crystal  symmetry  case  theory  result
rhombohedral Ca₄RhAg₃  #166  -  HSEsol  density of states within about 0.2 eV of the Fermi level 0.348 states/eV per atom
rhombohedral Hf₂CN  #160  neutral vacant hafnium site (next to 3 C and 1 N), 28-atom cell  HSE06  density of states within about 0.4 eV of the Fermi level 0.181 states/eV per atom